β-Si3N4 (0001) surface with NH2 and NH coverages of 6.0 and 6.0 nm⁻², loaded with 2.7 nm⁻² HCl, one impact of a neutral 25 eV Ar atom, normal incidence (θ = 0°), target point 0.1 Å from the highest Si atom, passing 1.66 Å from H 4.3 Å above the top and 1.73 Å from N 3.3 Å above the top, slab held at 0 K, depth below the uppermost host atom (negative values above it) by r2SCAN molecular dynamics (remark: one trajectory, not a mean) -> instantaneous penetration depth of the projectile at 1.2 fs -6.81 angstrom, instantaneous penetration depth of the projectile at 7.1 fs -6.16 angstrom, instantaneous penetration depth of the projectile at 13 fs -5.51 angstrom, instantaneous penetration depth of the projectile at 18.9 fs -4.86 angstrom, instantaneous penetration depth of the projectile at 25 fs -4.23 angstrom, instantaneous penetration depth of the projectile at 31.2 fs -3.61 angstrom
dimerized Si(100) (2×1) with a single Cl chemisorbed on every dimer atom, one impact of a neutral 25 eV He atom, θ = 0°, impact point 0.1 Å from the uppermost Si atom, impact parameter 0.75 Å to an Cl at +1.9 Å and 0.10 Å to an Si at 0 Å relative to the top, T_s = 0 K, depth positive below the highest host atom, negative above by r2SCAN molecular dynamics (remark: one trajectory, not a mean) -> instantaneous penetration depth of the projectile at 61.6 fs -3.35 angstrom
a-SiO2 with an areal Si-CH3 density of 4.1 per nm², one impact of a neutral 25 eV Ar atom, 0° incidence, line of flight 1.54 Å from O located 3.2 Å under the top and 1.40 Å from O located 5.8 Å under the top, surface temperature 0 K, depths relative to the host's highest atom, below positive by r2SCAN molecular dynamics (remark: one trajectory, not a mean; a learned potential made the glass) -> instantaneous penetration depth of the projectile at 465.2 fs -3.90 angstrom
hydroxylated monoclinic HfO2(001), with 7.6 bridging OH per nm², one impact of a neutral 25 eV Ar atom, incident along the normal, aimed at a point 0.1 Å from the highest Hf atom, on a line that passes 1.83 Å from O at the top and 1.78 Å from O 0.3 Å below the top, slab at 0 K, depths below the host's highest atom, negative above it by r2SCAN molecular dynamics (remark: one trajectory, not a mean) -> instantaneous penetration depth of the projectile at 38.9 fs -0.56 angstrom, instantaneous penetration depth of the projectile at 47.9 fs -1.11 angstrom, instantaneous penetration depth of the projectile at 56.9 fs -1.68 angstrom, instantaneous penetration depth of the projectile at 65.9 fs -2.26 angstrom, instantaneous penetration depth of the projectile at 74.9 fs -2.84 angstrom
bare (110) face of Mo, one impact of a neutral 5 eV Cl atom, normally incident, aimed 0.87 Å from a top-layer Mo atom and 0.84 Å from one 2.1 Å deep, substrate temperature 0 K, depths relative to the highest substrate atom, negative above it by r2SCAN molecular dynamics (remark: one trajectory, not a mean) -> instantaneous penetration depth of the projectile at 72.8 fs -2.06 angstrom, instantaneous penetration depth of the projectile at 177 fs -2.64 angstrom, instantaneous penetration depth of the projectile at 299.5 fs -2.47 angstrom, instantaneous penetration depth of the projectile at 415.9 fs -2.68 angstrom, instantaneous penetration depth of the projectile at 612.8 fs -2.37 angstrom